First-principles data

- monoclinic zirconium niobium telluride ZrNb$_2$Te$_6$ (C2/m): r2SCAN+D3(BJ) formation energy -0.65 eV per atom
- Ag2RhBr6 (P-31m), sheet, 1 layer: r2SCAN+rVV10 (remark: doubtful: it includes the strain energy of another functional's geometry) formation energy -0.58 eV per atom